compound  symmetry  functional  formation energy per atom [eV atom⁻¹]
C18H12FNO3  P-1  r2SCAN+rVV10  -0.2
PtAu₂Zn₇  P3m1  DFT-r2SCAN  -0.2
Ca2PbCuF8  P-1  r2SCAN+U  -3.2
HfTi₂Se  Cmcm  DFT-r2SCAN  -0.7
C₁₇H₁₂BrClN₂O  P1̄  r2SCAN+rVV10  0.0
TmAgSe₂  P2₁2₁2₁  DFT-r2SCAN  -1.4
CoC₄O₄·6H₂O  P2₁/c  r2SCAN+U+rVV10  -1.0
CsRbGa₂H₈  R3̄m  DFT-r2SCAN  -0.3